rev-vdW-DF2//r2SCAN+rVV10 run on native copper oxide modeled as Cu2O(100) with 5.6 bridging OH nm⁻², reaction Ru(cymene)(chd) → C16H21Ru* + H* (by C-H scission; Ru(cymene)(chd) = (1,3-cyclohexadiene)(p-cymene)ruthenium), 1.43 nm² cell (remark: not checked against measurements) finished: reaction energy (from the separated reactants to the adsorbed products) = 0.37 eV
PBE0-D3(BJ) run on gas-phase reaction W(OEt)5 → WH(OEt)4 + MeCHO (remark: not checked against measurements) finished: reaction enthalpy at 298 K = 179.0 kJ/mol, reaction entropy at 298 K and 1 bar = 187 J/(mol K)
DFT (r2SCAN) run on In-Ga-Zn oxide (amorphous, 1:3:6 metal atomic ratio), O atom (bonded to 1 In and 3 Zn; 3.43 Å from the defect) at an O vacancy (charge +2; the missing O was bonded to 4 Zn; nearest metals Zn at 2.2 Å, Zn at 2.3 Å, Zn at 2.5 Å, Zn at 2.6 Å and Zn at 2.7 Å) (remark: not checked against measurements; a learned potential made the glass; without the cell's charged background, about 0.2 eV higher per unit of positive charge; with the core hole its sign may differ) finished: initial-state O 1s binding-energy shift (relative to its element's mean in the defect-free film) = 0.57 eV, initial-state O 1s binding-energy shift (relative to the same atom without the defect) = 0.33 eV
LAK on r2SCAN geometries run on InGaZnO4 (amorphous, low density, 4.75 g/cm³), Zn atom (bonded to 4 O at 1.90 to 2.22 Å), defect-free, quenched sample 5 (remark: such values missed their lab check; a learned potential made the glass; the sign means little, as η is near 1) finished: quadrupole coupling C_Q of ⁶⁷Zn = 23.0 MHz
HSE06+rVV10 on r2SCAN+rVV10 geometries run on Ca adatom on free-standing graphene with a tetravacancy (one C and its three nearest neighbours removed) (remark: not checked against measurements; leaving the opening costs more) finished: barrier to pass through the sheet from where it lands = 0.82 eV
ωB97M-V//ωB97X-D3(BJ) run on gaseous Sc(SiH3)Cl2, name: dichloro(silyl)scandium (remark: not checked against measurements; unsure, as CCSD(T) disagrees) finished: adiabatic ionization energy (the cation is rearranged) = 7.81 eV
DD-PBE0 run on H interstitial in amorphous In-Ga-Zn-O (In:Ga:Zn = 10:1:1) (remark: a learned potential made the glass; not checked against measurements) finished: standard deviation over sites of the lowest single-hop barrier (charge +1, the proton moves to another O) = 0.25 eV
r2SCAN-D4/SMD//B3LYP-D4 run on H3O⁺-promoted hydrolysis of the Si–N bond of the Si3N4 model cluster Si(NH2)(OH)2-NH2 in water, 3 further explicit waters, etchant at 1 mol/L, associative path (remark: this method missed its lab check) finished: Gibbs energy of the product complex relative to the separated reactants (25 °C) = -100.4 kJ/mol
DLPNO-CCSD(T)/CBS//B3LYP-D4 plus ωB97M-V/SMD solvation with no outer waters run on aqueous complex formation ([Ru(H2O)6]^2+ + C2H8N2 = [Ru(C2H8N2)(H2O)4]^2+ + 2 H2O), ligand, in any protonation state: ethylenediamine (remark: the same calculation in ωB97M-V/SMD missed its lab check; the method's mean absolute error on like measurements is 9.5 log units) finished: log10 of the binding constant at 25 °C = 24.2
ωB97M-V//ωB97X-D3(BJ) run on gaseous Ti(SiH3)Cl2, name: dichloro(silyl)titanium (remark: not checked against measurements) finished: adiabatic electron affinity = 2.35 eV
RPBE//rev-vdW-DF2 run on Mo(C2H5)Cl3(a) → Mo(C2H4)Cl3(a) + H(a) on the Mo(110) facet (remark: this method puts whole depositions too far uphill; a bond is so stretched that an adsorbate may be little more than its pieces) finished: reaction energy (each species adsorbed separately) = -0.49 eV
r2SCAN+rVV10 on r2SCAN geometries run on single Co impurity atom in fluorosilicate glass (FSG) (SiOF) with 7% F, Fermi level at mid-gap (remark: not checked against measurements; the glass is a bond-switching model) finished: most stable charge state = 1 e
ωB97X-D3(BJ) run on gaseous IrF3(NH2)⁻, triplet, anion of: amidotrifluoroiridium finished: Hirshfeld charge on the Ir atom = 0.24 e, least positive Hirshfeld charge on one F atom = -0.39 e, most positive Hirshfeld charge on one F atom = -0.34 e, Hirshfeld charge on the amido ligand = -0.16 e, Hirshfeld spin population on the Ir atom = 1.51, lowest Hirshfeld spin population on one F atom = 0.07
transition-state theory on optB88-vdW//r2SCAN+rVV10 run on amorphous Si2N2O with surface coverages of 1.7 nm⁻² for NH2, 3.4 nm⁻² for OH and 3.4 nm⁻² for NH, reaction MoF6 → MoF5* + F* (opening one of the surface's Si-N bonds), 1.18 nm² cell, gas at 10 Pa (remark: r2SCAN+rVV10 missed its lab check on sticking probabilities; a higher saddle may lie on the way; includes a surface proton's move; its edge-sharing tetrahedra may be unusually reactive; one patch of a glass that a learned potential made; the slab has a lower form; with estimated vibrations) finished: log10 of the rate constant of the reaction from the adsorbed state in s⁻¹ (250 °C) = -1.1
RPBE at r2SCAN's lattice run on beta-silicon nitride, O(i)-V(Si), charge +3, C1 symmetry finished: mean distance from O to 2 N neighbours (for the defect's O) = 1.420 Å
DFT (r2SCAN) run on Cu substituting for Si at the Σ19 (331)[1-10] symmetric tilt grain boundary in diamond-cubic Si, substituting for Si 2.2 Å from the boundary plane, charge 0, one solute atom per 0.97 nm² (remark: not checked against measurements) finished: segregation energy from a substitutional site in bulk Si (negative if bound) = -0.28 eV